Simulation summary

PBEsol run on NaPtGa2 (space group Fm-3m) finished: ω_log = 11.3 meV, clean-limit London penetration depth = 38 nm, clean-limit coherence length = 1464 nm, product λ⟨ω²⟩ of EPC constant and mean square phonon frequency = 90 meV²
r²SCAN run on YNiB2 (space group Pnma) finished: volume per atom = 11.7 Å³/atom
r²SCAN run on Na4Mg5Se5Cl4 (space group Pmn2_1), treated as non-magnetic finished: volumetric mass density = 2.64 g/cm³, cohesive energy of the solid = 3.41 eV/atom
r²SCAN run on CsCo2TaSe6 (space group Cm) finished: net magnetic moment μ = 0.00 μ_B/atom
r²SCAN, of the electrons alone, at long wavelengths run on Rb4WRe2O12 (space group P-3) finished: index of refraction = 1.593, birefringence Δn = 0.024
r²SCAN run on CdZrO3 (space group R3c) finished: volume per atom = 13.0 Å³/atom
r²SCAN run on CsAlO2 (space group Fd-3m) finished: volumetric mass density = 4.75 g/cm³, E_compound − E_competing phases = -162 meV per atom, cohesive energy of the solid = 5.26 eV/atom
anisotropic Eliashberg theory in PBEsol run on PtMoS (space group P4/nmm) finished: Tc obtained by solving the anisotropic Eliashberg equations = 0.2 K
r²SCAN+rVV10 run on BI3 (space group P63/m) finished: formation energy from the elements = -0.07 eV/atom; vs measured: formation enthalpy -37 kJ/mol
HSE06 run on double perovskite Ba2YSbO6 (space group Fm-3m) finished: volume per atom = 14.9 Å³/atom
r²SCAN+rVV10 run on NaAgPb5 (space group P4/mmm) finished: volume per atom = 28.3 Å³/atom
r²SCAN run on LiNi2Al4 (space group P4/mmm) finished: electrical resistivity of a square nanowire 8 nm wide at 300 K (r2SCAN) = 15.5 μΩ-cm
r²SCAN run on Nb2MoSn (space group P42/mmc) finished: net magnetic moment μ = 0.00 μ_B/atom
r²SCAN+rVV10 run on marcasite-type RuTe2 (space group Pnnm) finished: volumetric mass density = 8.62 g/cm³, E_compound − E_competing phases = -413 meV per atom, cohesive energy of the solid = 4.31 eV/atom; vs measured: RuTe2 (pyrite, Pa-3): density 9.066 g/cm³
at 0 K, the Pockels tensor run on NaVWO6 (space group P-1) finished: maximum clamped Pockels coefficient r^S = 0.00 pm/V, maximum ratio of clamped n³r to the dielectric constant in the field direction = 0.00 pm/V, clamped n³r along the optimal direction = 0.0 pm/V
r²SCAN+rVV10 run on PbO (lead(II) oxide) (space group Pnma) finished: formation energy from the elements = -1.24 eV/atom; vs measured: PbO (litharge, P4/nmm): formation enthalpy -217.3 kJ/mol (298 K)